Computed values

According to r²SCAN+U, F7LiMgV [C2221] (element: Li) has a calculated E_g (Li fully extracted) of 1.97 eV.